Calculated properties

At the hybrid DFT (HSE06) level, monoclinic barium bismuth fluoride (BaBiF₅) [C2/c] shows a calculated lowest direct bandgap of 5.87 eV, a calculated band-gap energy (incl. SOC) of 5.02 eV and a calculated smallest direct gap including spin–orbit coupling (SOC) of 5.02 eV.